First-principles data

Calculations on a 2D slab of Bi3SbTe6 (#8) (2 layers thick) with PBEsol+D3(BJ) (remark: doubtful) yield a conduction band minimum below the vacuum level of 4.42 eV.